Simulation summary

## Si-centred dangling bond with O₂Si back-bonds near the interface of SiO2 on Si(001), model #2, 0.9 Å into the amorphous SiO2 from interface 1, total charge 0, reaction: Si-F + H2O → Si-OH + HF
HISS results
remark: one path at one site in one model; not checked against measurements
IS energy vs. isolated neutral passivated site + H2O(g): -0.11 eV
saddle-point energy measured from the neutral passivated site and a gas-phase H2O molecule at infinite separation: 1.36 eV